DFT results

compound; symmetry; case; method; remark; result
NaAlSiTe₄; I4̄, no. 82; -; vdW-DF-C09; -; "elastic constant C13 12.05 GPa; elastic constant C33 16.91 GPa; elastic constant C44 13.25 GPa; Voigt-Reuss-Hill Poisson ratio ν_VRH 0.256; polycrystalline longitudinal elastic wave velocity v_l 2.616 km s⁻¹; shear sound speed (polycrystalline) 1.497 km s⁻¹"
MgAu₂Ga; Fm3̄m, no. 225; (001)-plane biaxial strain: +2.4%; GW (G0W0 from PBEsol); -; calculated band-gap energy 0.00 eV
C₈H₆ClN; P1̄, no. 2; -; LDA; -; calculated minimum direct energy gap 3.603 eV
CrNi₂Al; Fm3̄m, no. 225; -; PBEsol+SOC; -; total magnetic moment per atom 0.81 μB/atom
Ti2TaNbNi2Al10; I4/mmm; -; HSE06; -; total magnetic moment per atom 0.35 μB/atom
NbV₃Se₆Te₂; P3m1, no. 156; keeping the NbZr₃Se₆Te₂ lattice; r2SCAN+D3(BJ); doubtful: the cells may be in different spin or electronic states, so their differences needn't come from the stated change; DOS near E_F (about ±0.4 eV) 0.453 states/eV per atom
CoB; Pnma, no. 62; (100)-plane biaxial strain: -0.75%; r2SCAN; -; "first-shell B bond distance (max.) 2.127 Å; lattice strain perpendicular to the (100) planes 0.862 %"
Sc₄RuCo; I422, no. 97; under 6 GPa; r2SCAN; -; mean atomic volume 18.1 Å³/atom
Fe₂CrCSn; P4/mmm, no. 123; (001)-plane biaxial strain: -1%; PBEsol; -; "cell length a 3.796 Å; unit-cell parameter c 3.890 Å; mass per unit volume 8.719 g/cm3; mean distance to the closest neighbouring atom 2.065 Å; distance from chromium to the closest atom in its first coordination shell 1.945 Å; first-shell Cr bond distance (max.) 1.945 Å"
NaCu₃S₂; R3̄m, no. 166; -; LDA; doubtful: it includes the strain energy of another functional's geometry; formation energy from the elements -0.35 eV atom⁻¹
Pd₂Pt₆Zr; Imm2, no. 44; -; PET-MAD-S 1.6 (machine-learned potential); without LO-TO splitting; top zone-centre optical mode 199 cm^-1
Mg₃TaS₄; Cmmm, no. 65; -; HSE06; doubtful: it includes the strain energy of another functional's geometry; formation energy from the elements -1.11 eV atom⁻¹
Ag2InAsS4; C2; -; r2SCAN; -; mean atomic volume 24.5 Å³/atom
Cs6OSe2; P-3m1; at 1 GPa; HSE06; -; calculated band-gap energy 2.94 eV
SnTaPt₂Se₈; P2/m, no. 10; -; HSE06; doubtful: it includes the strain energy of another functional's geometry; formation energy from the elements -0.50 eV atom⁻¹
inverse spinel Mg₂TiO₄; Imma, no. 74; +3% (010) biaxial strain, out-of-plane dimension fixed; PBEsol; doubtful; hole effective mass (harmonic mean over directions) 1.211 mₑ
FeTaNbO₆; Cm, no. 8; FM configuration; LDA; -; maximum site-projected spin moment 3.514 Bohr magnetons
ZnCd₃Te₄; Pm3̄m, no. 221; -; rMS-RPBEl; -; mean atomic volume 27.1 Å³/atom
AgMnAuAsTe₄; I4̄, no. 82; -; BEEF-vdW; -; mean atomic volume 32.9 Å³/atom
V₃ReS₆Se₂; Imm2, no. 44; keeping the Ta₃ReS₆Se₂ lattice; r2SCAN+D3(BJ); -; "DOS near E_F (about ±0.4 eV) 0.218 states/eV per atom; DOS spin polarization near E_F 5.94 %; maximum site-projected spin moment 1.170 Bohr magnetons"
Cs3SF; Pm-3m; on the lattice of Rb3SF; HSE06; -; "mean distance to the closest neighbouring atom 2.890 Å; mean distance between the cesium site and the 2 closest atoms 2.669 Å"
HMnOI; Pmc2₁, no. 26; (010)-plane biaxial strain: -1%; r2SCAN; -; mean atomic volume 16.7 Å³/atom
CoPd4Ni2Au; P4mm; -; HSE06; doubtful: it includes the strain energy of another functional's geometry; formation energy from the elements -0.21 eV atom⁻¹
C₃H₃N₇S₃; P1̄, no. 2; -; rVV10; -; mean atomic volume 13.4 Å³/atom